Computed values

Within PBE0-D3(BJ), gaseous YCl3(NH3) is found to have an Y-Cl internuclear separation (center-ligand) of 2.460 Å, an Y-N internuclear separation (center-ligand) of 2.421 Å, a q(Y) of the central atom, IAO of 1.22 e and a central-atom Y charge from Bader charge analysis of 2.14 e.